Computed values

Q: What does r²SCAN give for an O atom (bonded to 1 In and 2 Zn; 2.62 Å from the defect) at interstitial H (charge -1; as a hydroxyl; nearest metals Ga at 2.5 Å, Zn at 2.5 Å, Ga at 2.9 Å, Zn at 2.9 Å and Zn at 3.2 Å) in low-density non-crystalline InGaZnO4 (mass density 4.75 g/cm³) (remark: not checked against measurements; a learned potential made the glass; metals trap two of the electrons, and in HSE06 such forms are almost never as stable as charge +1; includes a lasting rearrangement of the glass; without the cell's charged background, about 0.2 eV higher per unit of positive charge; with the core hole its sign may differ)?
A: The initial-state O 1s core-level shift (CLS) from the mean O binding energy in the defect-free film is -0.82 eV and the change in the atom's initial-state O 1s binding energy on introducing the defect is -0.07 eV.